* rhombohedral ordered AlP₀.₅As₀.₅ in R3m: PBE0 theoretical widest gap in the density of states around EF 2.690 eV, theoretical ε(lowest unoccupied) − ε(highest occupied) 2.690 eV
* orthorhombic V₄O₃F₅ in Imm2: DFT-r2SCAN theoretical widest gap in the density of states around EF 0.204 eV, theoretical ε(lowest unoccupied) − ε(highest occupied) 0.204 eV